NiIrF6 [P-31c], (0001) facet, outermost layer Ni, subsurface 3 F, from the bulk band edges | HSE06 | ionization energy: 10.55 eV